First-principles data

HSE06 ΔSCF on r2SCAN+rVV10 geometries gives a C atom (in a molecule with no bond to the surface; bonded to O and Co; one of 6 alike) of intact adsorbed dicobalt hexacarbonyl tert-butylacetylene on α-cristobalite SiO2(101) with 4.9 single silanols per nm² (coverage 0.61 per nm²) (remark: not checked against measurements; less sure, as electrons probably drifted into a level that the hole pulls down) a core-level C 1s binding-energy shift (relative to C bonded to O and Co in gaseous CCTBA, a mean over 6 such atoms) of -0.36 eV.

r2SCAN ΔSCF on HSE06 geometries predicts that a C atom (bonded to 1 C at 1.65 Å and 3 Si at 1.91 to 1.94 Å; 1.3 Å from the defect's centre; 1.3 Å into the 4H-SiC from the interface at the Si face (0001) of 4H-SiC) at a regular C-C bond with added O (charge 0; 0.5 Å into the 4H-SiC from the interface at the Si face (0001) of 4H-SiC) in a stack of model 4 of a 4H-SiC slab with SiO2-covered polar surfaces (remark: atoms' shifts narrowly missed their lab check; one small model of the interface; a bond of the stack has broken; the named bond stays whole, and another breaks) has a C 1s XPS peak shift toward higher binding energy relative to the mean line inside defect-free 4H-SiC of 0.66 eV.

RPBE ΔSCF on r2SCAN+rVV10 geometries gives a C atom (bonded to 2 H, O and C; C-O 1.44 Å, C-C 1.51 Å; one of 2 alike) of intact adsorbed Si(OEt)4 on Mo(110) surface with a 1/2 ML (2×1) oxygen overlayer in threefold sites (surface coverage 0.89 nm⁻²) (remark: not checked against measurements; at best metastable, as a reacted form is lower; the hole is probably overscreened in this small cell) a core-level C 1s binding-energy shift (relative to C bonded to 2 H, O and C in gaseous Si(OEt)4, after adding the adsorbate-free surface's work function) of -0.09 eV.

HSE06 ΔSCF on r2SCAN+rVV10 geometries gives a C atom (bonded to 3 H and C; one of 2 alike) of intact adsorbed ZnEt2 on clean, dimerized Si0.5Ge0.5(100) with p(2x2) dimer buckling (surface coverage 0.82 nm⁻²) (remark: not checked against measurements; one random arrangement of the alloy; at best metastable, as a reacted form is lower) a core-level C 1s binding-energy shift relative to C bonded to 3 H and C in gaseous ZnEt2 of -1.43 eV.

r2SCAN ΔSCF on r2SCAN+rVV10 geometries gives a C atom (in C6H16HfN2; bonded to 3 H and C; one of 2 alike) of the adsorbed product of the step O-H* + O-Hf(NEtMe)3* → (O)2Hf(NEtMe)2* + HNEtMe (earlier: Hf(NEtMe)4 binds at O-H and loses NEtMe as HNEtMe) on amorphous HfO2 with 6.7 OH groups/nm² (surface coverage 0.84 nm⁻²) (remark: not checked against measurements; one small patch, and a learned potential made the glass; the product may have lower forms) a C 1s photoelectron peak shift on the binding-energy scale, taking C bonded to 3 H and one C in vapor-phase TEMAH as zero of -0.84 eV, a ΔEi of the C 1s level w.r.t. C bonded to 3 H and C in gaseous Hf(NEtMe)4 of -0.13 eV and a final-state part of the C 1s binding-energy shift vs. C bonded to 3 H and C in gas-phase Hf(NEtMe)4 of -0.71 eV.

CCSD(T) with a fixed core hole on r2SCAN+rVV10 geometries gives a C atom (bonded to H and 2 C; C-C 1.35 to 1.49 Å; one of 2 alike) of gaseous cyclopentadiene (CpH) (free molecule) a ΔBE(C 1s) vs. gas-phase CH4 (reference C bonded to 4 H) of -0.72 eV.

PBEsol ΔSCF on r2SCAN+rVV10 geometries predicts that a C atom (in C5H4; bonded to H and 2 C, and to W of the surface; one of 2 alike) of the adsorbed product of the step C5H5* → C5H4* + H* (earlier: Cp is adsorbed alone) on bare W(110) (coverage 0.88 per nm²) (remark: not checked against measurements; the product may have lower forms) has a core-level C 1s binding-energy shift (relative to C bonded to H and 2 C in gaseous CpH, C-C 1.35 to 1.46 Å, after adding the adsorbate-free surface's work function) of -0.68 eV.

HSE06 ΔSCF on r2SCAN+rVV10 geometries gives a C atom (in C2H6In; bonded to 3 H and In; C-In 2.18 Å) of the adsorbed product of the step O-H* + InMe3 → O-InMe2* + CH4 on hydroxylated bixbyite Y2O3(111) substrate with 3.1 × 10¹⁴ bridging OH groups/cm² (surface coverage 0.52 nm⁻²) (remark: not checked against measurements; the product may have lower forms) a ΔBE(C 1s) vs. C bonded to 3 H and In in InMe3(g) of -1.14 eV.